BEEF-vdW gives Co₃Ru₂ (space group P4/mmm, No. 123) (remark: doubtful) a ΔEf of 0.16 eV/atom.
MACE-MPA-0 (machine-learned potential) predicts that CrAg5 (space group Cmmm) has a bulk modulus of 89 GPa.
DFT (PBEsol) gives Ba₃Ag₂Sb₄ (space group C2/m, No. 12) a bulk modulus of 40 GPa.
MACE-MPA-0 (machine-learned potential) gives Ti4Ge3O (space group Cmmm) (remark: doubtful: it relaxed to a cell whose proportions differ from the given one's by over 8%) a G_VRH of 21.98 GPa, a Young's modulus E in the Hill approximation of 61.78 GPa, a Poisson's ratio (Voigt–Reuss–Hill average) of 0.406, a longitudinal wave velocity of the polycrystalline aggregate of 4.938 km/s, a transverse elastic wave velocity in the polycrystal of 1.966 km/s and a θD from elastic constants of 265.8 K.
r2SCAN+D3(BJ) predicts that Hf2TiSe6 (space group C2/m) (+1% uniaxial strain along [010], other dimensions held) has an E(ε) − E(0) of 0.829 meV atom⁻¹ and a σ (uniaxial, tension positive) of 1.248 GPa.
GFN1-xTB (tight binding) predicts that Pb₃CdSe₄ (space group P4/mmm, No. 123) (remark: without LO-TO splitting) has a highest-frequency Γ mode without LO–TO splitting of 169 cm^-1.
hybrid DFT (HSE06) gives Sc₂Ge₂S₇ (space group C2/m, No. 12) a theoretical smallest direct gap of 1.989 eV.
MACE-MPA-0 (machine-learned potential) predicts that Mo₃Cr₅ (space group P4/mmm, No. 123) has a ΔEf of 0.08 eV/atom.
DFT (PBEsol) gives SrPbHfNbO₆ (space group P4/nmm, No. 129) a ΔEf of -2.77 eV/atom.
revTPSS gives BaAl2SnO6 (space group P4/mmm) (at 12 GPa) a density of states within about 0.2 eV of the Fermi energy of 0.125 states/eV per atom.
DFT (r2SCAN) predicts that HfNi₂Ru₄Zn (space group Amm2, No. 38) (-0.75% biaxial strain in the (001) plane) has a longest center-to-vertex distance in the Hf coordination polyhedron of 2.755 Å and a lattice strain perpendicular to the (001) planes of 0.918 %.
SevenNet-0 (machine-learned potential) gives TbPtC₂ (space group Amm2, No. 38) a lowest optical phonon frequency at Γ (imaginary shown as negative) of 99.25 cm^-1.
DFT (r2SCAN) predicts that MgLi₂TiS₄ (space group I-42m, No. 121) has a bulk modulus of 42 GPa.
PET-OMAD-S (machine-learned potential) gives Re₂GaC (space group P6₃/mmc, No. 194) (remark: without LO-TO splitting) a highest-frequency Γ mode without LO–TO splitting of 701 cm^-1.
r2SCAN+D3(BJ) gives Hf₂VS₆ (space group R-3, No. 148) (remark: doubtful) a density of states within about 0.2 eV of the Fermi energy of 0.356 states/eV per atom.
AM05+SOC gives Fe2AuCo2NiGa2 (space group P-4m2) a magnetization M of 0.97 μB/atom.
DFT (PBEsol) predicts that Sr₂Ni₄Mg₃Zn₃ (space group P2/m, No. 10) has a transverse elastic wave velocity in the polycrystal of 2.582 km/s and a θD from elastic constants of 327.5 K.
vdW-DF2 predicts that TaS (space group P6₃/mmc, No. 194) has an atomic volume of 16.8 Å^3/atom.
r2SCAN+SOC predicts that HfRuGe (space group Pnma, No. 62) (+1% biaxial strain in the (100) plane) has a theoretical bandgap of 0.00 eV.
hybrid DFT (HSE06) gives Y₂Cu₄Sb₅ (space group I4/mmm, No. 139) a density of states within about 0.4 eV of the Fermi energy of 0.255 states/eV per atom.
PET-OMAD-S (machine-learned potential) gives Ga₃Al₂P₃As₂ (space group R3m, No. 160) an atomic volume of 21.2 Å^3/atom.
DFT (PBEsol) gives MnCo2Pd9 (space group P4/mmm) (on the lattice of MnCo2Ni9) a density of states within about 0.4 eV of the Fermi energy of 1.128 states/eV per atom, a spin polarisation near the Fermi level of -15.23 %, a G_VRH of 203.7 GPa, a Young's modulus E in the Hill approximation of 554.5 GPa, a C11 of 818.3 GPa and a C12 of 611.2 GPa.
DFT (r2SCAN) predicts that CdGa2SiO6 (space group R3) has a ΔEf of -2.04 eV/atom.
hybrid DFT (HSE06) gives HgMnSeTe (space group P-4m2, No. 115) (remark: not the ground state) a theoretical bandgap of 0.61 eV.